First-principles data

| formula | space group | system | method | volume per atom [Å³/atom] |
|---|---|---|---|---|
| ordered Mg0.5Zn0.5O | Pmm2, no. 25 | - | PBEsol | 9.5 |
| Bi2Te | Cmce, no. 64 | under 6 GPa | PBEsol | 28.8 |
| Ni2GeSi | Pmn21 | -2.4% uniaxial strain along [100] | PBE | 12.9 |
| GeSi7C7Sn | P3m1, no. 156 | - | PBE | 12.2 |
| W2TeO9 | P-3m1, no. 164 | - | MACE-MPA-0 (machine-learned potential) | 14.2 |
| Pb2HfNbO6 | P4/mmm, no. 123 | (001) plane strained biaxially by +0.75% | optB88-vdW | 14.1 |
| MnSnN2 | C2/m, no. 12 | (010) plane strained biaxially by +2.4% | PBE | 12.3 |
| Pb3HfZrTiO9 | P3m1 | +2% biaxial strain in the (0001) plane | PBEsol | 13.9 |
| La2NiLiSb4 | P-4m2, no. 115 | (100) plane strained biaxially by +2% | MACE-MPA-0 (machine-learned potential) | 26.1 |
| ordered Ge0.5Si0.5O2 | Cmmm, no. 65 | - | LDA | 8.4 |
| NiCu7 | Fm-3m, no. 225 | (001) plane strained biaxially by -1% | PBEsol | 11.1 |
| InGa5N4As2 | Cm, no. 8 | uniaxial strain ∥ [010]: -3% | MACE-MPA-0 (machine-learned potential) | 15.6 |